Simulation summary

r2SCAN with HSE06 band edges gives interstitial Nb in Mg3Nb2O8 in Cmce (in the growth that favours it most) a formation energy with Fermi level at valence band top (charge +5) of -14.78 eV, a formation energy with Fermi level at valence band top (charge +4) of -12.34 eV, a formation energy with Fermi level at valence band top (charge +2) of -4.45 eV, a formation energy with Fermi level at valence band top (charge +1) of -0.45 eV, a formation energy with Fermi level at valence band top (charge -1) of 9.62 eV and a formation energy with Fermi level at valence band top (charge -2) of 15.18 eV.

r2SCAN + spin-orbit coupling predicts that orthorhombic IrNi$_{2}$Co in Pmm2 has an orbital moments (spins along b, Ir) of 0.112 μB and an orbital moments (spins along c, Ir) of 0.137 μB.

r2SCAN+rVV10 predicts that ZnGa$_{2}$Te$_{4}$(100) [I$\bar{4}$] covered by GaSb(100) [F$\bar{4}$3m] has a shortest distance across of 2.57 Å.

r2SCAN+rVV10 with HSE06 band edges gives La substituting for Hg (LaHg) in orthorhombic Hg$_{2}$GeO$_{4}$ in Fddd (remark: further charges may be stable) a transition level above valence band (+1/0) of 2.24 eV.

r2SCAN+rVV10 gives monoclinic PtY$_{6}$Ge$_{2}$Se$_{3}$ in C2/m a magnetic moment of 0.0 μB/atom.

r2SCAN predicts that A-site-ordered perovskite Mn$_{4}$Cu$_{3}$BiO$_{12}$ has a Curie temperature of 297 K, a mean field temperature of 337 K, a Curie Weiss temperature of 337 K, a magnon bandwidth of 84 meV, a spin wave stiffness of 341 meV Å² and an exchange stiffness of 7.0 pJ/m.

r2SCAN + spin-orbit coupling predicts that tetragonal CrMo$_{2}$Si in P4$_{2}$/mmc has a magnetic anisotropy constant of -0.13 MJ/m³ and a magnetic anisotropy energy of -0.044 meV per magnetic atom.

r2SCAN predicts that YbIrGe in Pnma has a field gradient Vzz (Ir) of -8.57 ×10²¹ V/m², a field gradient's asymmetry (Ir) of 0.86, a quadrupole coupling size (Ir) of 169 MHz and a highest NQR line (Ir) of 94.3 MHz.

r2SCAN gives Cl on O's site next to Sr on Zr's site in monoclinic ZrO2 in P21/c a binding energy (positive if they attract) (Cl_O(+1) + Sr_Zr(-2) → Cl_O–Sr_Zr(-1)) of 1.02 eV and a binding energy (positive if they attract) (Cl_O(0) + Sr_Zr(-2) → Cl_O–Sr_Zr(-2)) of 0.83 eV.

r2SCAN gives monoclinic ordered CdSiAs$_{0.5}$P$_{1.5}$ in C2 a rms displacement along one axis at 0 K (Cd) of 0.044 Å, a rms displacement along one axis at 0 K (Si) of 0.048 Å, a rms displacement along one axis at 0 K (As) of 0.041 Å and a rms displacement along one axis at 0 K (P) of 0.049 Å.

r2SCAN with HSE06 band edges gives Mn substituting for vanadium (Mn$_{V}$) in triclinic Ba$_{3}$V$_{2}$O$_{18}$P$_{4}$ in P$\bar{1}$ (remark: further charges may be stable) a transition level above valence band (+2/0) of 0.20 eV, a transition level below conduction band (+2/0) of 3.02 eV, a transition level above valence band (0/-1) of 1.87 eV and a transition level below conduction band (0/-1) of 1.35 eV.

r2SCAN predicts that hexagonal IrSrGe in P6$_{3}$/mmc has a daylight through a 10 nm film of 31 %.

r2SCAN+rVV10 gives La$_{2}$Zr$_{2}$O$_{7}$(110) [Fd$\bar{3}$m] covered by La$_{3}$TaO$_{7}$(001) [Cmcm] an interface dipole of -0.42 eV.

r2SCAN+rVV10 predicts that monoclinic Bi$_{4}$Au$_{2}$Ba$_{3}$ in C2/m has a field gradient Vzz (Au) of 25.2 ×10²¹ V/m², a field gradient's asymmetry (Au) of 0.58, a quadrupole coupling size (Au) of 333 MHz and a highest NQR line (Au) of 175 MHz.

r2SCAN gives a neutral Mg vacancy (VMg) in C14 Co$_{2}$Mg in P6$_{3}$/mmc (Mg-rich growth conditions) (remark: ends as Co on Mg's site beside a vacancy of Co) a change of net moment of 0.8 μB.

r2SCAN gives orthorhombic IrCo$_{5}$ in Pmmn a field gradient Vzz (Ir) of -2.68 ×10²¹ V/m², a field gradient's asymmetry (Ir) of 0.67, a quadrupole coupling size (Ir) of 52.8 MHz and a highest NQR line (Ir) of 28.3 MHz.